Computed values

crystal; space group; functional; formation enthalpy [eV/atom]
In2AlP2As; I-4m2, no. 119; PBEsol; -0.30
TiTaRu2; P4/mmm, no. 123; PBE; -0.53